First-principles data

tetragonal Ba₂HfSe₄ (I4/mmm) (under biaxial strain of +1.5% in the (001) plane, other dimensions fixed) was studied in mBEEF, where its E_strain equals 4.770 meV per atom and its average in-plane stress (σ_xx + σ_yy)/2 (tensile > 0) equals 1.700 GPa.

Within r2SCAN+rVV10, rhombohedral GeAs₂Te₄ (R-3m) ([1-100] axis strained uniaxially by -3.6%) is found to have an E_strain of 9.240 meV per atom and a longitudinal stress in uniaxial tension (+) or compression (−) of -2.922 GPa.

tetragonal MgCu₂HfTe₄ (I-42m) (-2% (001) biaxial strain) was studied in r²SCAN, where its E_strain equals 3.962 meV per atom and its average in-plane stress (σ_xx + σ_yy)/2 (tensile > 0) equals -1.075 GPa.

Within GGA-PBEsol, Mg2SSe (R-3m) (-1% biaxial strain in the (0001) plane) is found to have an E_strain of 1.865 meV per atom and an average in-plane stress (σ_xx + σ_yy)/2 (tensile > 0) of -1.587 GPa.

In2Al2P3As (R3m) (+2% uniaxial strain along [0001], other dimensions held) was studied in r²SCAN, where its E_strain equals 4.306 meV per atom and its longitudinal stress in uniaxial tension (+) or compression (−) equals 2.882 GPa.

Within MACE-MPA-0+D3(BJ) (machine-learned potential), CsScS2 (P63/mmc) (-4.5% uniaxial strain along [1-100], other dimensions held) is found to have an E_strain of 14.24 meV per atom and a longitudinal stress in uniaxial tension (+) or compression (−) of -4.078 GPa.

monoclinic ordered GaTe₀.₂₅Se₀.₂₅S₀.₅ (Cm) (+2% (100) biaxial strain) was studied in r2SCAN+D3(BJ), where its E_strain equals 7.023 meV per atom and its average in-plane stress (σ_xx + σ_yy)/2 (tensile > 0) equals 2.183 GPa.

monoclinic ordered In₀.₂₅Al₀.₇₅P₀.₅Sb₀.₅ (Cm) ([010], [001] shear strain component = +1.5%) was studied in GGA-PBEsol, where its E_strain equals 0.568 meV per atom and its stress in shear equals 0.473 GPa.

rhombohedral BiTlF₆ (R-3) (-1.2% (10-10) biaxial strain) was studied in r²SCAN, where its E_strain equals 0.488 meV per atom and its average in-plane stress (σ_xx + σ_yy)/2 (tensile > 0) equals -0.360 GPa.

MgCdSi2As4 (I-4) (-2.4% uniaxial strain along [110]) was studied in GGA-PBEsol, where its E_strain equals 3.287 meV per atom and its longitudinal stress in uniaxial tension (+) or compression (−) equals -1.885 GPa.

rhombohedral LiH (R3m) (under biaxial strain of -4.5% in the (0001) plane, other dimensions fixed) was studied in r2SCAN+D4, where its E_strain equals 12.79 meV per atom and its average in-plane stress (σ_xx + σ_yy)/2 (tensile > 0) equals -6.158 GPa.

rhombohedral Ba₂CuO₂F (R-3m) (under biaxial strain of +2% in the (0001) plane, other dimensions fixed) was studied in r2SCAN+D3(BJ)-ATM, where its E_strain equals 7.177 meV per atom and its average in-plane stress (σ_xx + σ_yy)/2 (tensile > 0) equals 2.588 GPa.